First-principles data

| formula | case | functional | remark | Bader charge of C (ground state) [e] | Bader charge of C (with the core hole, counting its charge) [e] | adsorbate's gain of Bader electrons with the core hole (which overstates the charge transfer) |
|---|---|---|---|---|---|---|
| amorphous Al2O3 surface at a coverage of 7.2 OH per nm² | C atom (bonded to H, O and 2 C) of intact adsorbed iPrOH, areal coverage of 0.90 per square nanometer | r2SCAN on r2SCAN+rVV10 geometries | one small patch, and a learned potential made the glass; the surface is metastable, as it has a lower form | 0.44 | -0.61 | 0.10 |